Relaxed structures from a DFT study of these cases:
- an O vacancy with added F near the interface of amorphous La2O3 on amorphous SiO2
- an O vacancy near the interface of amorphous La2O3 on amorphous SiO2

They can include metastable forms and reference structures, such as a clean host or a free molecule. Learned potentials proposed many of the starting structures, and made any amorphous part.

A periodic cell (FLa36O123Si35, charge +2, net moment 1 μB), relaxed in HSE06:
195
Lattice="11 0 0 0 11 0 0 0 26.0342" pbc="T T T"
Si 1.486 3.752 0.049
O 4.642 5.753 0.062
O 0.962 8.039 0.289
O 5.675 8.118 0.252
La 1.368 0.696 0.47
O 7.43 10.797 0.514
La 10.578 6.089 0.737
O 9.969 0.417 0.834
La 8.738 2.924 0.773
O 2.79 3.18 0.882
O 0.153 3.391 0.897
O 3.086 10.302 1.078
La 2.977 7.201 1.308
O 6.155 3.291 1.554
O 8.905 4.915 2.189
La 7.222 9.08 2.405
O 5.441 10.704 2.393
O 1.191 6.07 2.456
La 6.562 5.343 2.723
O 1.259 0.582 2.931
O 8.643 2.047 2.902
O 4.219 5.868 2.926
O 9.462 8.473 2.898
La 10.029 0.03 3.316
La 2.731 4.1 3.275
O 2.781 8.365 3.406
La 3.284 10.684 3.427
La 6.455 1.576 3.488
O 6.528 7.497 3.975
La 0.434 7.583 4.041
O 3.651 2.216 4.255
La 9.577 3.936 4.287
O 7.865 10.458 4.264
O 6.91 3.978 4.469
O 0.954 3.997 4.804
La 4.153 7.207 4.911
O 10.306 1.693 5.042
O 9.652 6.18 5.434
O 10.584 9.439 5.361
La 8.451 8.224 5.497
La 1.532 1.772 5.59
O 3.652 5.079 5.607
O 6.302 1.351 5.836
O 1.838 7.452 6.009
O 2.791 10.717 5.968
La 5.354 3.528 6.213
La 8.611 0.883 6.412
La 1.505 5.267 6.818
F 5.311 8.243 6.876
La 1.264 9.486 7.07
O 8.855 2.999 7.52
O 1.652 2.9 7.609
La 5.147 10.781 7.614
O 8.653 8.042 7.812
O 10.629 0.225 7.904
O 6.375 4.694 7.935
La 8.642 5.633 7.956
O 7.354 0.084 8.241
O 4.938 1.994 8.267
O 10.883 5.328 8.554
O 3.099 9.191 8.664
O 2.857 5.49 8.856
La 10.675 2.684 9.039
La 7.121 2.673 9.185
La 4.553 7.063 9.165
La 9.248 9.943 9.295
La 3.204 3.04 9.368
O 4.978 9.408 9.767
O 8.438 4.582 10.086
O 9.099 1.442 10.227
La 1.097 6.042 10.472
O 0.179 8.846 10.612
O 2.48 1.213 10.738
O 1.145 3.714 10.659
La 2.599 9.871 10.945
O 6 6.775 11.073
O 3.128 7.308 11.132
O 6.494 2.402 11.527
O 4.112 3.813 11.511
O 8.401 9.88 11.509
La 6.297 8.954 11.787
La 7.961 5.371 12.084
La 8.559 1.244 12.343
Si 5.353 3.176 12.362
La 1.964 2.626 12.507
O 4.66 10.52 12.482
O 10.633 6.314 12.632
La 10.235 8.818 12.737
La 4.21 6.125 12.804
O 0.074 1.525 13.119
O 5.965 4.472 13.108
O 1.9 5.091 13.137
O 1.524 9.77 13.155
O 4.571 2.095 13.344
O 8.847 3.469 13.251
O 8.125 7.609 13.336
Si 4.669 0.501 13.743
Si 0.551 5.676 13.817
O 5.65 7.728 13.881
O 9.537 10.751 14.049
Si 10.621 0.841 14.528
O 3.293 0.286 14.572
O 6.063 0.336 14.593
Si 7.101 7.757 14.599
Si 2.034 10.248 14.602
Si 9.456 3.568 14.738
O 10.758 4.554 14.687
O 0.96 6.891 14.871
O 0.85 0.118 15.327
O 9.909 2.107 15.313
O 7.344 9.178 15.348
O 3.504 6.353 15.406
O 2.521 8.922 15.41
O 8.28 4.16 15.691
O 7.387 6.622 15.718
Si 2.224 7.381 15.755
Si 6.679 10.536 15.886
O 5.643 4.773 16.16
Si 7.229 5.168 16.388
Si 4.221 5.4 16.583
O 7.777 0.42 16.679
O 3.113 4.271 16.924
O 5.442 10.219 16.872
O 2.078 7.306 17.364
O 0.971 2.858 17.734
O 4.469 6.384 17.837
Si 8.274 1.144 18.036
O 7.593 5.161 17.976
O 9.882 1.323 18.121
O 7.564 2.588 18.196
Si 2.392 3.495 18.151
Si 3.332 7.4 18.407
Si 5.189 9.849 18.419
O 3.918 8.879 18.515
O 3.425 2.341 18.595
Si 10.755 2.531 18.762
O 9.765 3.814 18.918
Si 8.146 3.937 18.888
O 6.535 9.13 19.011
O 4.845 0.196 19.246
O 7.854 0.317 19.348
O 2.002 4.499 19.367
Si 3.771 1.274 19.754
O 2.892 6.894 19.848
Si 7.613 9.869 19.975
O 2.431 0.506 20.227
O 0.377 2.148 20.221
O 9.062 9.172 20.208
O 7.625 4.058 20.414
Si 2.523 5.482 20.527
O 4.394 2.126 20.99
Si 1.114 0.965 21.057
O 3.828 4.767 21.142
O 0.378 8.188 21.163
O 0.047 10.77 21.151
Si 10.279 9.367 21.281
O 6.834 10.033 21.378
O 1.486 5.891 21.712
Si 4.397 3.467 21.879
Si 7.448 3.814 21.987
Si 1.368 7.444 22.204
O 2.901 8.038 22.238
O 5.877 3.808 22.387
O 1.674 1.442 22.51
O 8.037 2.382 22.505
O 9.589 9.326 22.734
O 8.106 5.032 22.807
Si 6.364 9.997 22.882
O 3.538 3.21 23.239
O 4.811 9.613 23.156
Si 3.904 8.29 23.454
O 6.472 0.46 23.566
O 0.84 7.706 23.71
O 7.228 8.925 23.729
Si 2.51 2.033 23.764
O 4.929 7.107 23.836
Si 7.593 1.618 23.869
Si 8.817 8.645 23.945
O 9.09 7.074 24.105
Si 8.338 5.642 24.276
O 8.867 0.877 24.568
O 1.413 2.762 24.739
O 3.425 1.159 24.776
O 3.05 8.579 24.818
O 0.976 10.238 24.785
Si 1.348 8.716 24.915
O 6.971 2.615 24.952
O 6.941 5.97 25.064
O 9.22 4.761 25.255
Si 5.575 6.814 25.317
O 9.234 9.311 25.354
La 4.913 3.484 25.719
O 1.592 5.311 25.796
Si 8.877 10.824 25.845
La 4.937 10.48 25.99

A periodic cell (FLa36O123Si35, net moment 1 μB), relaxed in HSE06:
195
Lattice="11 0 0 0 11 0 0 0 26.0342" pbc="T T T"
Si 1.365 3.853 0.046
O 5.606 8.105 0.202
O 0.921 8.149 0.292
La 1.257 0.81 0.441
O 7.342 10.798 0.467
O 9.883 0.396 0.846
La 8.721 2.968 0.827
O 0.107 3.21 0.836
O 2.718 3.339 0.858
La 10.309 6.398 0.942
O 2.971 10.42 1.024
La 2.827 7.042 1.268
O 6.09 3.291 1.564
O 8.845 4.867 2.261
La 7.151 9.028 2.303
O 5.347 10.665 2.335
O 1.043 6.064 2.47
O 9.326 8.07 2.552
La 6.524 5.339 2.755
O 1.186 0.689 2.859
O 8.582 2.043 2.935
O 4.144 5.79 2.873
La 9.992 0.075 3.322
La 2.719 3.999 3.317
O 2.714 8.294 3.354
La 3.165 10.66 3.375
La 6.367 1.53 3.481
O 6.406 7.483 3.933
O 7.811 10.356 4.099
O 3.706 2.139 4.191
La 0.447 7.508 4.151
La 9.495 3.928 4.397
O 6.898 4.066 4.517
O 0.942 3.994 4.851
La 4.103 7.172 4.862
O 10.274 1.675 5.052
O 10.432 9.364 5.112
La 8.367 8.176 5.393
O 9.601 6.163 5.459
O 3.693 5 5.588
La 1.466 1.753 5.651
O 2.501 10.664 5.717
O 6.414 1.453 5.759
O 1.857 7.394 6.052
La 5.44 3.545 6.291
La 8.589 0.844 6.449
La 1.591 5.21 6.882
F 5.127 8.22 6.852
La 1.23 9.493 7.139
O 8.782 2.992 7.466
O 1.561 2.849 7.687
O 8.558 8.12 7.653
O 10.513 0.017 7.785
La 5.097 10.543 7.929
O 6.314 4.943 8.043
La 8.675 5.76 8.072
O 4.971 1.988 8.288
O 7.361 0.163 8.353
O 10.929 5.371 8.569
O 2.908 9.982 8.621
O 2.947 5.379 8.855
La 7.149 2.559 9.208
La 10.58 2.893 9.163
La 4.881 6.717 9.172
La 9.174 9.851 9.291
La 3.177 2.894 9.415
O 5.411 9.016 9.678
O 8.597 4.369 10.057
O 9.147 1.421 10.234
La 1.194 6.077 10.503
O 0.363 8.838 10.571
O 1.169 3.726 10.731
O 2.567 1.209 10.919
La 2.613 9.803 10.886
O 3.215 7.248 11.105
O 6.056 6.509 11.177
O 6.558 2.363 11.539
O 4.187 3.783 11.504
O 8.477 9.941 11.567
La 6.425 8.83 11.704
La 8.07 5.358 12.014
La 8.619 1.21 12.358
Si 5.42 3.148 12.37
O 4.82 10.478 12.394
La 2.029 2.613 12.588
O 10.754 6.281 12.674
La 10.263 8.761 12.669
La 4.303 6.077 12.815
O 0.108 1.504 13.13
O 6.031 4.409 13.161
O 2.007 5.059 13.239
O 1.53 9.691 13.166
O 4.634 2.047 13.332
O 8.914 3.463 13.272
O 8.207 7.564 13.392
Si 4.753 0.442 13.659
Si 0.639 5.643 13.871
O 5.709 7.698 13.905
O 9.609 10.7 14.092
O 3.369 0.204 14.475
Si 10.677 0.81 14.536
O 6.119 0.303 14.571
Si 7.155 7.736 14.616
Si 2.08 10.211 14.572
O 10.829 4.52 14.732
Si 9.515 3.546 14.754
O 1.015 6.853 14.943
O 0.948 0.136 15.322
O 9.96 2.079 15.331
O 2.568 8.916 15.439
O 7.386 9.15 15.397
O 3.58 6.369 15.453
O 8.345 4.141 15.728
O 7.43 6.614 15.758
Si 2.284 7.377 15.781
Si 6.714 10.522 15.872
O 5.695 4.756 16.212
Si 7.288 5.156 16.401
Si 4.283 5.411 16.617
O 7.793 0.426 16.68
O 5.464 10.236 16.863
O 3.157 4.295 16.956
O 2.127 7.308 17.393
O 1.005 2.869 17.732
O 4.521 6.387 17.886
Si 8.297 1.163 18.019
O 7.646 5.179 17.997
O 9.908 1.328 18.115
O 7.6 2.612 18.19
Si 2.411 3.528 18.168
Si 3.379 7.411 18.428
Si 5.212 9.876 18.407
O 3.953 8.894 18.531
O 3.436 2.376 18.632
Si 10.786 2.533 18.75
O 9.81 3.821 18.916
Si 8.191 3.95 18.894
O 6.556 9.166 19.012
O 4.861 0.224 19.232
O 7.868 0.364 19.347
O 1.99 4.536 19.374
Si 3.797 1.296 19.771
O 2.918 6.922 19.868
Si 7.614 9.923 19.98
O 0.401 2.146 20.209
O 9.058 9.221 20.211
O 2.465 0.52 20.255
O 7.689 4.07 20.424
Si 2.53 5.513 20.536
O 4.439 2.142 20.998
Si 1.138 0.983 21.071
O 3.844 4.784 21.11
O 0.318 8.181 21.166
O 0.084 10.776 21.167
Si 10.266 9.399 21.295
O 6.822 10.111 21.37
O 1.5 5.923 21.725
Si 4.43 3.501 21.867
Si 7.486 3.817 21.995
Si 1.332 7.477 22.215
O 2.838 8.128 22.204
O 5.908 3.864 22.352
O 1.678 1.509 22.507
O 8.03 2.365 22.492
O 9.553 9.387 22.733
O 8.178 4.988 22.845
Si 6.317 10.069 22.866
O 4.758 9.688 23.089
O 3.56 3.271 23.214
Si 3.85 8.375 23.415
O 6.412 0.525 23.559
O 0.813 7.755 23.714
O 7.175 8.986 23.7
Si 2.493 2.14 23.763
O 4.866 7.179 23.76
Si 7.567 1.646 23.879
Si 8.758 8.684 23.922
O 9.017 7.114 24.028
Si 8.306 5.677 24.297
O 8.826 0.863 24.552
O 1.4 2.928 24.673
O 0.914 10.311 24.73
O 3.387 1.269 24.789
O 3.012 8.668 24.785
O 6.978 2.675 24.94
Si 1.305 8.799 24.913
O 6.854 5.998 24.973
Si 5.486 6.829 25.243
O 9.169 9.309 25.349
O 9.151 4.9 25.383
La 4.865 3.471 25.747
Si 8.803 10.826 25.841
O 1.355 5.42 25.872
O 4.524 5.75 25.954
La 4.829 10.483 26

A periodic cell (La36O124Si35), relaxed in r2SCAN:
195
Lattice="11 0 0 0 11 0 0 0 26.0342" pbc="T T T"
Si 1.403 3.867 0.084
O 5.653 8.142 0.207
O 0.928 8.215 0.256
La 1.278 0.804 0.456
O 7.378 10.819 0.455
O 9.915 0.412 0.85
La 8.753 2.994 0.852
O 0.152 3.237 0.905
O 2.762 3.333 0.874
La 10.387 6.454 0.908
O 2.99 10.378 1.011
La 2.877 7.286 1.365
O 6.154 3.326 1.531
O 8.882 4.921 2.326
La 7.157 9.059 2.329
O 5.381 10.754 2.269
O 9.418 8.256 2.518
O 1.046 6.28 2.559
La 6.487 5.393 2.746
O 1.169 0.655 2.889
O 4.131 5.854 2.903
O 8.592 2.021 2.964
La 2.607 4.192 3.307
La 9.999 10.951 3.333
O 3.001 8.474 3.35
La 3.231 10.739 3.384
La 6.372 1.588 3.453
O 6.419 7.508 3.941
O 7.728 10.346 4.179
O 3.646 2.317 4.28
La 10.908 7.366 4.315
La 9.379 3.853 4.454
O 6.804 4.027 4.469
O 0.785 4.14 4.869
O 10.308 1.638 5.035
La 4.084 7.294 4.973
O 10.248 9.394 5.315
La 1.506 1.817 5.589
O 3.614 5.069 5.621
O 9.2 6.191 5.577
O 6.424 1.475 5.744
La 7.774 8.282 5.787
O 2.59 10.725 5.762
O 1.675 7.443 5.994
La 5.298 3.493 6.222
La 8.605 0.782 6.38
O 5.483 8.285 6.742
La 1.587 5.261 6.901
La 1.158 9.538 7.044
O 8.824 3.006 7.419
O 1.621 2.878 7.655
La 5.031 10.43 7.812
O 10.561 0.22 7.886
La 8.659 5.615 7.978
O 8.483 7.974 8.033
O 6.267 4.837 8.053
O 7.39 0.032 8.245
O 4.968 1.942 8.253
O 10.925 5.356 8.598
O 2.845 9.789 8.585
O 2.986 5.43 8.868
La 4.961 6.753 9.034
La 7.123 2.517 9.135
La 10.622 2.75 9.094
La 9.239 9.907 9.315
La 3.228 2.922 9.388
O 5.264 9.068 9.764
O 8.581 4.35 10.072
O 9.101 1.351 10.241
La 1.21 6.066 10.493
O 0.258 8.602 10.634
O 1.173 3.66 10.694
La 2.745 9.745 10.844
O 2.615 1.173 10.867
O 6.194 6.542 11.087
O 3.251 7.262 11.161
O 6.544 2.341 11.502
O 4.183 3.783 11.52
O 8.515 9.823 11.563
La 6.385 8.83 11.712
La 8.071 5.259 12.046
La 8.575 1.149 12.371
Si 5.423 3.127 12.358
O 4.8 10.476 12.415
La 2.016 2.555 12.543
O 10.685 6.207 12.639
La 10.328 8.729 12.749
La 4.298 6.053 12.782
O 0.074 1.457 13.117
O 6.063 4.383 13.145
O 1.587 9.727 13.129
O 1.982 5.036 13.183
O 4.649 2.042 13.343
O 8.899 3.378 13.301
O 8.221 7.522 13.368
Si 4.769 0.44 13.682
Si 0.613 5.603 13.827
O 5.715 7.668 13.897
O 9.592 10.669 14.135
O 3.408 0.203 14.534
O 6.168 0.29 14.547
Si 10.678 0.78 14.546
Si 7.171 7.702 14.595
Si 2.117 10.207 14.561
O 10.826 4.491 14.726
Si 9.522 3.5 14.776
O 0.999 6.854 14.864
O 0.962 0.105 15.312
O 9.996 2.051 15.368
O 3.562 6.321 15.398
O 2.587 8.883 15.397
O 7.406 9.119 15.377
O 8.351 4.103 15.742
O 7.445 6.58 15.74
Si 2.276 7.345 15.727
Si 6.757 10.503 15.856
O 5.694 4.725 16.173
Si 7.283 5.127 16.393
O 7.843 0.412 16.649
Si 4.279 5.382 16.576
O 3.157 4.265 16.931
O 5.507 10.24 16.856
O 2.118 7.273 17.342
O 1.006 2.858 17.721
O 4.524 6.379 17.829
Si 8.309 1.15 18.005
O 7.621 5.163 17.992
O 9.919 1.313 18.129
O 7.601 2.596 18.174
Si 2.413 3.515 18.159
Si 3.376 7.4 18.375
Si 5.216 9.866 18.394
O 3.943 8.89 18.459
O 3.439 2.37 18.645
Si 10.789 2.534 18.749
O 9.803 3.819 18.903
Si 8.18 3.937 18.891
O 6.542 9.14 19.03
O 4.853 0.206 19.23
O 7.849 0.344 19.316
O 1.99 4.543 19.349
Si 3.799 1.285 19.784
O 2.932 6.924 19.828
Si 7.619 9.91 19.975
O 0.411 2.166 20.21
O 9.072 9.216 20.194
O 2.462 0.515 20.272
O 7.675 4.061 20.422
Si 2.55 5.515 20.509
O 4.45 2.128 21.013
Si 1.133 0.996 21.082
O 3.87 4.778 21.066
O 0.353 8.199 21.136
O 0.067 10.797 21.172
Si 10.278 9.399 21.285
O 6.861 10.131 21.378
O 1.524 5.929 21.703
Si 4.432 3.503 21.864
Si 7.488 3.815 22
Si 1.362 7.487 22.19
O 2.877 8.12 22.183
O 5.908 3.86 22.372
O 1.664 1.539 22.515
O 8.045 2.36 22.478
O 9.564 9.354 22.723
O 8.179 4.989 22.852
Si 6.344 10.079 22.872
O 4.783 9.693 23.065
O 3.537 3.31 23.201
Si 3.878 8.38 23.405
O 6.431 0.534 23.575
O 0.831 7.772 23.687
O 7.192 8.991 23.714
Si 2.486 2.169 23.769
O 4.889 7.183 23.779
Si 7.601 1.651 23.881
Si 8.776 8.678 23.933
O 9.02 7.105 24.065
Si 8.309 5.662 24.317
O 8.869 0.861 24.533
O 1.403 2.957 24.698
O 0.934 10.356 24.671
O 3.398 1.29 24.775
O 3.029 8.701 24.761
O 7.022 2.694 24.936
Si 1.324 8.842 24.87
O 6.847 5.963 24.995
Si 5.499 6.846 25.274
O 9.213 9.316 25.348
O 9.181 4.89 25.39
La 4.895 3.531 25.729
Si 8.843 10.836 25.837
O 1.384 5.442 25.942
O 4.524 5.806 26.023
La 4.869 10.536 25.968
